Simulation summary

Crystal & System & Method & Remark & Zr 3d chemical shift with respect to ZrF$_4$ vapour (solid's binding energy from the Fermi level, vapour's from the vacuum level) [eV] \\
\hline
W(001)/Hf$_{0.5}$Zr$_{0.5}$O$_2$/W(001) heterostructure with Hf$_{0.5}$Zr$_{0.5}$O$_2$ in the orthorhombic phase & Zr atom (bonded to 4 O at 1.99 to 2.34 Å and 1 N at 2.11 Å; bonded to the added N; 2.3 Å into the orthorhombic Hf0.5Zr0.5O2 from the electrode's outer plane that the polarization points away from) at N on O's site (1.8 Å into the orthorhombic Hf0.5Zr0.5O2 from the electrode's outer plane that the polarization points away from) in a stack & LAK ΔSCF on r2SCAN geometries & atoms' shifts narrowly missed their lab check; one small model of the interface; a final state screened by an electron from the metal, up to 1 eV under the poorly screened one; the oxide's binding energies are probably too high & -9.69 \\